[r²SCAN+D3(BJ)] Ga4TeSeS2 in Cm, no. 8: unit cell dimension a = 16.18 angstrom, lattice parameter b = 3.758 angstrom, c lattice constant = 6.481 angstrom, calculated density = 4.673 g/cm^3, average nearest-neighbor distance ⟨d_NN⟩ = 2.424 angstrom, angle β between the conventional lattice vectors a and c = 97.50 °
[DFT-r2SCAN] NbAu2Zn3 in P4/mmm, no. 123: density of states N(E) averaged over approximately E_F ± 0.2 eV = 0.402 states/eV per atom
[DFT-HSE06] SrFeO6I in P312, (11-20) surface, 5.2 Å film (remark: not the ground state; doubtful: two programs disagree under PBEsol): net magnetic moment μ = 0.33 μB per atom
[DFT-r2SCAN] Mn4Co3Ni in P4/mmm: net magnetic moment μ = 2.14 μB per atom
[DFT-r2SCAN] Ta4Nb5 (1 0 0) in I4/mmm, no. 139, 4.9 Å film (remark: doubtful): density of states N(E) averaged over approximately E_F ± 0.2 eV = 0.634 states/eV per atom
[DFT-HSE06] SrTiPt2Al in I-4m2, neutral Al vacancy, 25-atom cell: density of states N(E) averaged over approximately E_F ± 0.4 eV = 0.639 states/eV per atom
[DFT-PBEsol] YSb7 in Pm, far pair: density of states N(E) averaged over approximately E_F ± 0.4 eV = 0.172 states/eV per atom, energy of the pair relative to the two isolated defects = -0.324 eV
[DFT-HSE06] Sc2S2Se (1 0 0) in Immm, no. 71, 7.4 Å film: surface energy σ = 0.95 J/m²
[DFT (LDA)] BaZnAlSi2 (1 0 0) in I-4m2, no. 119, 6.7 Å film: work function Φ = 3.61 eV
[vdW-DF3-opt1] Zr2Ta2MoC5 (0 1 0) in Imm2, no. 44, 6.8 Å film: work function Φ = 3.68 eV
[MACE-MPA-0 (machine-learned potential)] Pb5S3SeTe in Imm2, no. 44, neutral interstitial selenium, 30-atom cell, from the pure elements: E_f = 0.96 eV
[DFT-PBEsol] CoZnSn in Ama2, no. 40: bulk elastic modulus = 105 GPa